Simulation summary

At the r²SCAN+rVV10 level, FePt2Au(11-20) surface (R-3m, No. 166) (8.3 Å slab) shows a work function of 4.91 eV.

At the DFT-r2SCAN level, Nb2SC MAX phase(11-20) surface (8.2 Å slab) shows a work function of 4.03 eV.

At the DFT-HSE06 level, La3Pd2Ag(11-20) surface (R-3c, No. 167) (3.8 Å slab) (remark: doubtful: the cell's symmetry or starting geometry may have kept it from a lower structure) shows a work function of 2.65 eV.

At the DFT-HSE06 level, Mg2HfPt3(10-10) surface (P-3m1, No. 164) (3.9 Å slab) shows a work function of 3.63 eV.

At the DFT-PBEsol level, a neutral vacant selenium site (next to 1 Cr and 2 Nb) in a sheet of NbCr2Se6 (27 atoms/cell) shows a work function of 5.20 eV.

At the HLE16 level, a neutral Sn vacancy in a sheet of SnZnTe2 (36-atom cell) (remark: doubtful) shows a work function of 7.11 eV.

According to DFT-HSE06, Y2IrNi(010) surface (P21/m, No. 11) (4.1 Å slab) has a work function of 3.26 eV.

According to DFT-r2SCAN, an arsenic-for-sulfur substitution (site 2 of 3) in a sheet of ordered W0.5Mo0.5S1.5Se0.5 (As doping level: 5.56%) (remark: doubtful) has a work function of 5.67 eV.

At the DFT-PBEsol level, Fe3Co2Ni(11-20) surface (P3m1, No. 156) (4.9 Å slab) (remark: not the ground state) shows a work function of 4.30 eV.

According to vdW-DF3-opt1, La2Cu3Al(10-10) surface (P63/mmc, No. 194) (9.6 Å slab) has a work function of 2.64 eV.

According to DFT-PBEsol, the (100) surface of Ta3Mo (P21/m) (10.6 Å film) has a work function of 4.04 eV.

According to DFT-r2SCAN, Ru2CuAl3(001) surface (Pmma, No. 51) (12.6 Å slab) has a work function of 4.81 eV.

According to SOGGA, Nb3Ir4Zn(110) surface (P4/mmm, No. 123) (10.1 Å slab) has a work function of 4.49 eV.

According to optB88-vdW, a 2D sheet of ScHf3Te8 (C2/m, No. 12) (1 layer thick) (remark: doubtful) has a work function of 5.42 eV.

At the DFT (LDA) level, the (10-11) surface of AlB2 (P6/mmm) (14.2 Å film) shows a work function of 4.59 eV.

According to DFT-r2SCAN, Cu4As(110) surface (I4/m, No. 87) (12.3 Å slab) has a work function of 4.11 eV.